Computed values

Ba3NF3 (P2_1/m), hole-type charge carriers by HSE06 with spin–orbit coupling → Seebeck coefficient α for a doping density of 1e+18/cm³ at 900 K 803 uV/K, Seebeck coefficient α for a doping density of 1e+19/cm³ at 900 K 605 uV/K, Seebeck coefficient α for a doping density of 1e+20/cm³ at 900 K 406 uV/K, Seebeck coefficient α for a doping density of 1e+21/cm³ at 900 K 206 uV/K
SrSnF4 (P4/nmm), electrons by HSE06 with spin–orbit coupling → Seebeck coefficient α for a doping density of 1e+18/cm³ at 900 K -669 uV/K, Seebeck coefficient α for a doping density of 1e+19/cm³ at 900 K -470 uV/K, Seebeck coefficient α for a doping density of 1e+20/cm³ at 900 K -272 uV/K, Seebeck coefficient α for a doping density of 1e+21/cm³ at 900 K -85 uV/K
YbIn2Se4 (Cccm), electrons by r2SCAN with spin–orbit coupling (remark: The undoped crystal's own electrons and holes change the coefficient by 10 μV/K or more up to 10²⁰ per cm³ at 300 K, up to 10²¹ at 600 K and up to 10²¹ at 900 K, and the second set's often at heavier doping and lower temperature too. Those values hang on the overlap, and on giving electrons and holes the same relaxation time. r2SCAN can close a real gap. HSE06 gives these bands a gap of 0.88 eV) → Seebeck coefficient α for a doping density of 1e+18/cm³ at 900 K -75 uV/K, Seebeck coefficient α for a doping density of 1e+19/cm³ at 900 K -75 uV/K, Seebeck coefficient α for a doping density of 1e+20/cm³ at 900 K -74 uV/K, Seebeck coefficient α for a doping density of 1e+21/cm³ at 900 K -65 uV/K
silica (SiO2) (C222_1), hole-type charge carriers by r2SCAN with spin–orbit coupling → Seebeck coefficient α for a doping density of 1e+18/cm³ at 900 K 816 uV/K, Seebeck coefficient α for a doping density of 1e+19/cm³ at 900 K 618 uV/K, Seebeck coefficient α for a doping density of 1e+20/cm³ at 900 K 420 uV/K, Seebeck coefficient α for a doping density of 1e+21/cm³ at 900 K 225 uV/K